Computed values

PBEsol gives Rb2AgAlBr6 (Fm-3m) (remark: doubtful) a mean electronic relative permittivity of 4.161 and a long-wavelength refractive index (mean over directions) of 2.040.
r2SCAN predicts that tetragonal Ga2Te5 (I4/m) (uniaxial ε_[100] = +2.25%, ε_⊥ = 0) has an energy relative to the unstrained cell of 1.970 meV/atom and a uniaxial stress, positive in tension of 0.843 GPa.